Computed values

Calculations on Rb$_{2}$AgBiBr$_{6}$ (Fm$\bar{3}$m) with DFT (r2SCAN) yield an E$_{f}$ of -1.25 eV per atom.

Calculations on MnGeTe$_{3}$ (R$\bar{3}$) (double counting: fixed, kelvin: 600) with PBEsol+DMFT at 600 K with a fixed double counting, paramagnetic yield an energy gap from paramagnetic DMFT of 0.0 eV, a max. long-lived local moment m$_{z}$ (DMFT, PM phase) of 3.9 Bohr magnetons and a maximum root-mean-square z component of the instantaneous local moment in DMFT of 4.03 Bohr magnetons.

With DFT (r2SCAN), we obtain for NiMn$_{2}$FeO$_{6}$ (R3) a magnetic moment of 1.40 μB/atom.

With r2SCAN+rVV10, we obtain for ZnAl4TcS8 (Pmn21) a largest site-resolved magnetic moment of 0.70 Bohr magnetons, a magnetization of 0.00 T and an energy change from FM to the most stable non-FM ordering of -83 meV per magnetic atom.

With DFT (PBE), we obtain for Pd3Pt2In6 (P4/mmm) a calculated band gap of 0.00 eV.

Calculations on CaHg(CO$_{3}$)$_{2}$ (R$\bar{3}$) with DFT (r2SCAN) yield a mean atomic volume of 12.3 A^3/atom.

Calculations on ordered WTe$_{1.5}$Se$_{0.5}$ (R3m) (compare: mixture) with DFT (PBEsol) yield a V$_{0}$ (PBEsol) of 24.14 A^3/atom and a formation energy calculated with the PBEsol functional of -0.202 eV per atom.

Calculations on V$_{2}$Pt (I4/mmm) with DFT (PBE) yield an E$_{f}$ of -0.27 eV per atom.